Simulation summary

Mo2N (I41/amd), Al migration by the vacancy mechanism, on Mo's site, paired with a vacancy of Mo by optB86b-vdW on r2SCAN geometries (remark: the same calculation in r2SCAN missed its lab check; the host's order may not be its lowest; the perfect host can distort, which makes this less sure; may not be converged with the cell's size) => activation energy of diffusion at a fixed vacancy concentration 2.68 eV
In-Ga-O in the amorphous phase (In:Ga at. ratio 3:1), In atom (bonded to 5 O at 2.09 to 2.20 Å), non-defective cell, melt-quench realization 3 by r²SCAN (remark: such values missed their lab check, which had only other elements; a learned potential made the glass; the sign means little, as η is near 1) => ¹¹⁵In quadrupolar coupling constant C_Q 101 MHz, asymmetry parameter of the nuclear quadrupole interaction 0.95
the reaction Ti(CH3CH(CH3)O)3(NH)* + H* → Ti(CH3CH(CH3)O)2(NH)* + CH3CH(CH3)OH* on N/Ti-terminated TiN(100) by RPBE//rev-vdW-DF2 (remark: the saddle is only one stage's, and another may be higher; DFT didn't follow the whole path) => energy barrier measured from the isolated adsorbed reactants 0.93 eV
InP (space group F-43m) doped with 7.3×10²⁰ cm⁻³ Mg occupying 3.7% of the In sublattice, ordered doping with neutral centers, lattice parameters constrained to undoped r2SCAN+rVV10 values, excluding spin-orbit coupling by LAK on r2SCAN geometries (remark: not checked against measurements) => depth of the Fermi level below the VBM (pristine host, same hole density, compensating jellium) 0.184 eV
the gas-phase reaction InCl2(OSiH3) → InCl2 + OSiH3 by a collision-limit estimate on ωB97M-V//PBE0-D3(BJ) (remark: not checked against measurements) => log10 of an upper bound on the high-pressure rate constant in s⁻¹ at 200 °C -20.9, log10 of an upper bound on the high-pressure rate constant in s⁻¹ at 300 °C -14.0, log10 of an upper bound on the high-pressure rate constant in s⁻¹ at 400 °C -9.1
amorphous SiOCN with 11 at.% H (Si$_{40}$O$_{40}$N$_{18}$C$_{10}$H$_{14}$ model), one Ar atom by transition-state theory on PBE0-D3(BJ) on r2SCAN+rVV10 geometries (remark: not checked against measurements; the glass is a bond-switching model; uncertain by an order of magnitude or more; a real film may be far more permeable) => log10 P (P in mol m⁻¹ s⁻¹ Pa⁻¹, dilute gas, 200 °C, median of 5 cells) -25.0, log10 P (P in mol m⁻¹ s⁻¹ Pa⁻¹, dilute gas, 400 °C, median of 5 cells) -21.8
gas-phase ion-pair formation e⁻ + TMDSO → CH3SiHOSiH(CH3)2⁺ (rearranged) + CH3⁻ + e⁻, parent molecule: 1,1,3,3-tetramethyldisiloxane by B2GP-PLYP-D3(BJ)//ωB97X-D3(BJ) (remark: not checked against measurements) => E$_{th}$ (thermochemical, 0 K) 10.11 eV
the gas-phase dissociative ionization e⁻ + TaCl5(NCMe) → TaCl4(NCMe)⁺ + Cl + 2 e⁻, NCMe: acetonitrile by r2SCAN-D4//ωB97X-D3(BJ) (remark: not checked against measurements) => E$_{th}$ (thermochemical, 0 K) 10.03 eV
HCHO adsorbed on the Ru (0001) facet by RPBE//rev-vdW-DF2 (remark: the same calculation in rev-vdW-DF2 missed its lab check) => surface binding energy of the adsorbate, E$_b$ (negative if bound) -0.59 eV, formation energy relative to CH$_4$(g), H$_2$O(g) and H$_2$(g) 1.78 eV
gas-phase reaction Rh(CH2CHCH2)3 → RhH(CH2CHCH2)2 + CH2CCH2 by optB88-vdW//PBE0-D3(BJ) (remark: not checked against measurements) => molar enthalpy of reaction at 298 K 174.2 kJ/mol
a free-standing (100) film of 6 cation layers cut from brookite (Pbca) TiO2, indexed on a 9.2 × 5.4 × 5.1 Å cell, with 1 × (O replaced by 2 F) on each face per 28 Å² cell by r2SCAN+rVV10 (remark: not checked against measurements) => percentage change from bulk in the separation of cation layers 1 and 2 (labelled from the surface inwards, mean of upper and lower faces) -1.2 %, percentage change from bulk in the separation of cation layers 2 and 3 (labelled from the surface inwards, mean of upper and lower faces) -0.1 %, percentage change from bulk in the separation of cation layers 3 and 4 (labelled from the surface inwards, mean of upper and lower faces) -0.7 %
an O vacancy in amorphous In-Ga oxide (In:Ga = 1:1), 180-atom sample no. 6 by DD-PBE0 + transition-state theory with r2SCAN prefactors (remark: a learned potential made the glass; not checked against measurements) => effective activation energy of defect diffusion, charge state +2, 100 to 400 °C 1.50 eV, log10 of the pre-exponential factor of the diffusion coefficient in cm²/s, q = +2, from 100 to 400 °C -0.1
a Si dangling bond (backed by two N and one O) with Sb in place of the Si near the interface of SiO2 on Si3N4, 0.7 Å into the amorphous Si3N4 from interface 2 by HISS (remark: one site in one model; not checked against measurements) => passivation reaction energy (negative if exothermic) exchanging atoms with rhombohedral Sb and Si (Fermi level at mid-gap of amorphous Si3N4) 1.30 eV
aqueous half-reaction [VO2(H2O)4]⁺ + e⁻ ⇌ [VO(OH)2(H2O)2] + H2O by ωB97M-V/SMD//B3LYP-D4 with no outer waters and a literature proton hydration energy (remark: this method missed its lab check; the method's mean absolute error on like measurements is 0.49 V) => standard redox potential (vs. SHE) 1.16 V
Ce-substituted Pca2₁ Hf$_{0.5}$Zr$_{0.5}$O$_2$, 9.38% of cation sites, zero pressure, one Zr$_{15}$Hf$_{14}$Ce$_3$O$_{64}$ SQS by HSE06 on r2SCAN+rVV10 geometries (remark: not checked against measurements) => theoretical energy gap (counting any defect levels) 4.0 eV
the reaction chain-C6* → CCCC* + C2* on Al/Rh-terminated RhAl(110), chain-C6: a chain of bare carbon atoms by r2SCAN+rVV10//rev-vdW-DF2 (remark: not checked against measurements) => Δ$_r$E for separately adsorbed species 0.08 eV
a-InGaZnO$_4$ cooled at a rate of 270 × 10¹² K/s, Ga atom (neighbours O at 1.82, 1.83, 1.87 and 1.89 Å; nearest metal In at 3.01 Å; 2.6 Å from the defect) at interstitial H (charge +1; as a hydroxyl; nearest metals Zn at 2.4 Å, Zn at 2.5 Å, Zn at 2.6 Å, Ga at 2.6 Å and In at 2.6 Å) by LAK ΔSCF on r2SCAN geometries (remark: not checked against measurements; a learned potential made the glass; without the cell's charged background, about 0.2 eV higher per unit of positive charge) => Ga 2p BE shift vs. mean Ga BE of the defect-free film -0.08 eV
Si$_2$Cl$_6$* dissociation to SiCl$_2$SiCl$_3$* + Cl* on the CoSi(100) surface exposing both Co and Si by harmonic transition-state theory on r2SCAN+rVV10//rev-vdW-DF2 (remark: the same calculation in rev-vdW-DF2 missed its lab check on barriers; the slab's lower magnetic state isn't used) => log10(k$_1$/s⁻¹), forward step, T = 200 °C 10.7, log10(k$_1$/s⁻¹), forward step, T = 300 °C 11.1, log10(k$_1$/s⁻¹), forward step, T = 400 °C 11.4, log10 of the reactive sticking probability at 300 °C 0.0
ZnCl$_2$ bound to hydroxylated α-Al$_2$O$_3$(0001), areal density of bridging OH 15.3/nm², coverage 0.73 × 10¹⁴ cm⁻², molecular state by r2SCAN+rVV10 => length of the shortest adsorbate-to-surface Zn-O bond 2.06 Å, length of the shortest O-H···Cl H-bond, measured from the surface H atom to the acceptor 2.06 Å, largest Zn-Cl bond length change upon adsorption 0.139 Å
Si2Cl6 adsorbed on bare CoSi2(111), ending in a Si-Co-Si trilayer, coverage 0.91 per nm², intact by r2SCAN+rVV10 (remark: at best metastable, as a reacted form is lower in r2SCAN+rVV10) => substrate deformation energy E$_{def}$,sub 0.00 eV, ΔE$_{def}$ of the adsorbate 0.07 eV, adsorbate-surface interaction energy relative to the deformed fragments -0.56 eV, non-local dispersion part of the adsorption energy -0.44 eV
Rh(PF$_3$)$_2$⁺ + PF$_3$⁻ channel in the electron-impact ion-pair dissociation of gas-phase Rh(PF$_3$)$_3$ by B2GP-PLYP-D3(BJ)//ωB97X-D3(BJ) (remark: not checked against measurements) => E$_{th}$ (thermochemical, 0 K) 9.35 eV
otherwise hydrogen-terminated 4H-SiC(11-20) surface, gain peak (mostly the Si-H stretch of SiH bonded to three C; the lower in wavenumber of 2 such) in the infrared difference spectrum (after less before, reacting groups only, field normal to the surface, 20 cm-1 line width) of the step SiH4(g) → SiH3* + H* (at two bonded surface atoms (bare Si and bare C)), 1.1 nm² per periodic cell by r2SCAN+rVV10 (remark: the product may have lower forms) => harmonic vibrational frequency 2160 cm^-1
In-Zn-O in the amorphous phase (In:Zn at. ratio 2:1), O atom (bonded to 4 In; 3.74 Å from the defect) at an O vacancy (charge 0; the missing O was bonded to 3 In; nearest metals In at 1.4 Å, In at 2.1 Å, In at 2.4 Å, In at 3.3 Å and In at 3.3 Å) by HSE06 on r2SCAN geometries (remark: such values missed their lab check; a learned potential made the glass) => oxygen-17 quadrupolar coupling C_Q -2.04 MHz
Li$_2$PdIn (No. 216) by PBEsol + Boltzmann transport (remark: the same calculation in r2SCAN missed its lab check) => electron mean free path λ at 295 K, from the ρλ product and the phonon-limited resistivity 11.1 nm, current-weighted average mean free path of electrons at 295 K 11.7 nm